Be₂CeC₂ [Fddd]
functional: GGA-PBE
largest local moment: 0.12 μB
volume magnetization μ0M: 0.03 T
absolute spin polarisation at the Fermi level: 54 %
energy gain of the FM state over the most stable alternative spin configuration: 1 meV per magnetic atom

FeCoCl₄ [Imma]
functional: r2SCAN+U
largest local moment: 3.62 μB
volume magnetization μ0M: 0.62 T
energy gain of the FM state over the most stable alternative spin configuration: 1 meV per magnetic atom

KMoF4 [P21]
functional: r²SCAN
largest local moment: 1.65 μB
volume magnetization μ0M: 0.00 T
energy gain of the FM state over the most stable alternative spin configuration: -23 meV per magnetic atom

Tl2CuMnCl6 [P4/mnc]
functional: r2SCAN+U
largest local moment: 4.33 μB
volume magnetization μ0M: 0.19 T
energy gain of the FM state over the most stable alternative spin configuration: 2 meV per magnetic atom

GdKTe₂ [R-3m]
functional: r2SCAN+rVV10
largest local moment: 7.03 μB
volume magnetization μ0M: 0.00 T
energy gain of the FM state over the most stable alternative spin configuration: -1 meV per magnetic atom

TcCoCl₆ [R-3]
functional: r2SCAN+U
largest local moment: 2.64 μB
volume magnetization μ0M: 0.00 T
energy gain of the FM state over the most stable alternative spin configuration: -57.8 meV per magnetic atom

CoYGeH₂ [P6₃/mmc]
functional: r2SCAN+rVV10
remark: the magnetic order is undecided
largest local moment: 0.22 μB
volume magnetization μ0M: 0.06 T
absolute spin polarisation at the Fermi level: 25 %
energy gain of the FM state over the most stable alternative spin configuration: 0.9 meV per magnetic atom

TaNi₂La₃O₉ [P-3m1]
functional: r2SCAN+U
largest local moment: 1.64 μB
volume magnetization μ0M: 0.00 T
energy gain of the FM state over the most stable alternative spin configuration: -103 meV per magnetic atom